Simulation summary

[PET-OMat-S (machine-learned potential)] MnFeCoNi [Pmmm], 2 + 2 superlattice: formation energy = 0.04 eV per atom
[MACE-MPA-0 (machine-learned potential)] ordered PtGe0.5Si0.5 [#31]: formation energy = -0.59 eV per atom
[PET-OMat-S (machine-learned potential)] Cu2PdSn [Pmn21]: elastic Debye temperature = 267.7 K
[mBJ] ZrPtGe [F-43m]: theoretical band gap = 1.37 eV